Computed values

HISS run on ordered In0.8Al0.2As0.2Sb0.8 in R3m finished: m_e* = 0.05 mₑ
DFT (PBEsol) run on TiGaSi in Cmcm finished: formation energy per atom = -0.58 eV atom⁻¹
DFT (r2SCAN) run on ordered Mg0.4Cd0.6Se in R-3m (remark: without LO-TO splitting) finished: top zone-centre optical mode = 299 cm^-1
DFT (PBEsol) run on CaAl2Te4 in I422 finished: C13 = 17.23 GPa, C33 = 86.36 GPa, C44 = 20.91 GPa, ν_H = 0.275
DFT (r2SCAN) run on Sr2YAgF8 in I4/mmm (remark: doubtful) finished: directionally averaged hole effective mass (harmonic mean) = 7.425 mₑ
hybrid DFT (HSE06) run on NbAu in Pmma, on the lattice of NbPt finished: density of states within about 0.2 eV of the Fermi energy = 0.533 states/eV per atom
PET-MAD-S 1.6 (machine-learned potential) run on ordered Ag2TiSe0.5S0.5Te2 in Cm finished: G_Hill = 7.88 GPa, Hill Young's modulus E_H = 22.37 GPa, maximum phonon frequency at Γ (simulation cell) = 352.8 cm^-1, ν_H = 0.419, aggregate compressional wave velocity V_P = 3.202 km/s, transverse wave speed c_T in a polycrystalline solid = 1.196 km/s
DFT (r2SCAN) run on Au2HgCl2Br2 in C2, lattice parameters set to Ag2HgCl2Br2 values finished: nearest-neighbor distance averaged over all atoms = 2.402 Å, Au-site bond length averaged over the 4 nearest neighbours = 2.887 Å
DFT (PBEsol) run on Y4Pd3PtBi4 in P-43m finished: lowest optical phonon frequency at Γ (imaginary shown as negative) = 77.60 cm^-1
DFT-LDA run on ordered Mg0.5Zn0.5O in P-6m2 finished: V/N = 10.7 Å³ per atom
MACE-MPA-0 (machine-learned potential) run on MoPd5 in Cmmm finished: V/N = 15.3 Å³ per atom
MS-B86bl run on Ba2PbF6 in Immm, biaxially strained by +1.6% in the (010) plane finished: theoretical band-gap energy = 5.21 eV
r2SCANh+SOC run on ordered In0.125Ga0.5Al0.375As in R3m finished: theoretical band-gap energy = 1.20 eV
hybrid DFT (HSE06) run on WAgNi4 in F-43m finished: theoretical band-gap energy = 0.00 eV
vdW-DF-cx run on Sr4AgAu3Bi4 in Cm (remark: doubtful: it includes the strain energy of another functional's geometry) finished: enthalpy of mixing ΔH_mix from the P63mc end members SrAuBi and SrAgBi = 0.939 meV atom⁻¹
DFT (r2SCAN) run on RbCdInCl6 in P312 finished: formation energy per atom = -1.62 eV atom⁻¹
PBEsol+SOC run on ordered Ga1.5Al0.5NAs in Cm finished: density of states within about 0.2 eV of the Fermi energy = 0.130 states/eV per atom
DFT (r2SCAN) run on W4Si3Ge5 in Imm2, at 15 GPa finished: d_max from Ge to its first coordination shell = 2.684 Å, ΔV/V_0 = -6.157 %
HSE06+D3(BJ) run on Hf3Se5Te in P3m1 finished: theoretical band-gap energy = 0.00 eV
DFT (r2SCAN) run on YRhTe in F-43m finished: m_e* = 0.14 mₑ
DFT (r2SCAN) run on Pd3In2S2 in R-3m finished: theoretical band-gap energy = 0.00 eV
MACE-MPA-0+D3(BJ) (machine-learned potential) run on BeNaAgSiSe4 in I-4 (remark: doubtful: it relaxed to a cell whose proportions differ from the given one's by over 8%) finished: V/N = 21.8 Å³ per atom
DFT-LDA run on C54 RuAl2, -1.5% axial strain in the [010] direction finished: E(ε) − E(0) = 3.141 meV atom⁻¹, uniaxial stress σ (positive in tension) = -5.100 GPa
TPSS run on Sc2MnNbO7 in Cm finished: largest on-site spin moment = 3.458 μB